1. La3Mg3Ni2Ga [P-62m], (11-22) surface, no spin: DFT-PBEsol surface formation energy 1.06 J/m^2
2. AgAl₂(311) slab [Fm3̄m]: DFT (r2SCAN) surface formation energy 1.13 J/m^2
3. Zr3O3N2 [P-1], (1-10) surface: DFT-PBEsol surface formation energy 0.99 J/m^2
4. Ag₅Pb₃Zn₈In(AsO₄)₁₂(110) slab [C2]: DFT (r2SCAN) (remark: may be polar) surface formation energy 0.61 J/m^2
5. ZnTi₃N₂(202̄1) slab [P6₃/mmc]: DFT (r2SCAN) surface formation energy 1.85 J/m^2
6. B-Nb2O5 [C2/c], (11-1) surface: DFT (r2SCAN) surface formation energy 0.90 J/m^2
7. β-BaZn2As2 [I4/mmm], (102) surface: r2SCAN+rVV10 surface formation energy 0.70 J/m^2
8. Ca7Sc2O10 [P-1], (110) surface: DFT (r2SCAN) surface formation energy 0.96 J/m^2